Computed values

Crystal; Space group; System; Functional; Remark; Result; experiment
CaRbCl3; I4/mcm; -; r2SCAN; -; "unit cell dimension a 7.440 Å; lattice parameter c 10.90 Å; ρ 2.552 g/cm^3; mean nearest-neighbour (NN) spacing 2.845 Å; smallest interatomic separation 2.709 Å"; -
GeP; R-3m; sheet, 4 layers; LDA; -; electron work function 4.78 eV; -
Ga4Al2In2TeSe3S4; Cm; -; r²SCAN+D3(BJ); doubtful: it includes the strain energy of another functional's geometry; enthalpy of mixing ΔH_mix from the P3m1 end members Ga2AlInSe2S2 and Ga2AlInTe2S2 3.064 meV/atom; -
Ni5Pd4Co7; Pmm2; -; r2SCAN; -; "unit cell dimension a 2.586 Å; b-axis length 4.154 Å; lattice parameter c 17.66 Å"; -
Al4Mo2Sc(101) slab; I4/mmm; 12.3 Å slab; r2SCAN; -; electron work function 4.59 eV; -
Al6IrCo5Ta4; Fmm2; -; PET-OMat-S (machine-learned potential); -; bulk modulus B_0 169 GPa; -
ordered Ga0.625Al0.375Se0.625S0.375; P3m1; -; PET-OMat-S+D3(BJ) (machine-learned potential); -; "arithmetic mean of the Voigt and Reuss shear moduli 20.84 GPa; polycrystalline Young's modulus (Hill) 51.46 GPa; elastic stiffness c11 103.5 GPa; elastic stiffness c12 25.38 GPa; elastic stiffness c13 8.24 GPa; elastic stiffness c33 38.75 GPa"; -
FePt2; I41/amd; (001) surface, 5.7 Å film; PBEsol+SOC; -; "DOS within ~0.2 eV of E_F 1.062 states/eV per atom; largest atomic spin magnetic moment 3.236 Bohr magnetons; maximum on-site orbital magnetic moment (absolute value) 0.085 Bohr magnetons"; -
Ag3CuSb4; Cm; -; r2SCAN; -; DOS within ~0.4 eV of E_F 0.412 states/eV per atom; -
Li2InAlSe4; I-42m; neutral In-on-Al antisite, 40-atom cell, from the pure elements; HSE06; doubtful: it includes the strain energy of another functional's geometry; defect formation enthalpy ΔH_f 0.93 eV; -
BaSrCu2S2F2; P4mm; neutral F vacancy, 32-atom cell, from the pure elements; HSE06; doubtful: it includes the strain energy of another functional's geometry; defect formation enthalpy ΔH_f 6.51 eV; -
Al8PAs5Sb2; Cm; neutral Al vacancy (site 3 of 8), 32-atom cell; LDA; -; largest atomic spin magnetic moment 0.313 Bohr magnetons; -
AlTa(001) slab; I4_1/amd; 10.7 Å slab; HSE03; -; computed E_gap 0.00 eV; bulk AlTa (phase not stated): band gap = 0 eV (metallic, no gap)
InNi2Zr2(110) slab; Cmmm; 11.3 Å slab; HSE06; -; computed E_gap 0.00 eV; -
ordered Mg0.5Cd0.5I2; P2/m; ultrathin sheet, 2-layer slab; TASK; -; computed E_gap 3.38 eV; -
Ga2MgGeO6; C2/c; -; HSE06; -; formation energy -1.98 eV/atom; -